Calculated properties

1. B2 TiZn (space group Pm-3m), (110)-oriented surface, thickness t = 6.6 Å: PBE E_vac − EF 3.7 eV
2. tetragonal Al2CoNi (space group P4/mmm), (110)-oriented surface, thickness t = 8.0 Å: PBE E_vac − EF 4.8 eV
3. MoW, (001) slab, ≈10-Å-thick layer, film plane {211} in the underlying cubic frame: PBE E_vac − EF 4.2 eV
4. L12 AlCu3, (111)-oriented surface, thickness t = 6.4 Å: PBE E_vac − EF 4.8 eV